{"formula": "LiAuI4", "sg": "P21/c, no. 14", "xc": "r²SCAN+rVV10", "stiffness matrix element C11 [GPa]": 37.6, "stiffness matrix element C12 [GPa]": 10.0, "stiffness matrix element C13 [GPa]": 11.6, "stiffness matrix element C22 [GPa]": 28.6, "stiffness matrix element C23 [GPa]": 10.3, "stiffness matrix element C33 [GPa]": 26.1}
{"formula": "Y2Pd5Ga", "sg": "I4mm, no. 107", "xc": "r2SCAN meta-GGA", "stiffness matrix element C11 [GPa]": 187, "stiffness matrix element C12 [GPa]": 64.6, "stiffness matrix element C13 [GPa]": 75.8, "stiffness matrix element C33 [GPa]": 132, "stiffness matrix element C44 [GPa]": 31.0, "stiffness matrix element C66 [GPa]": 23.3}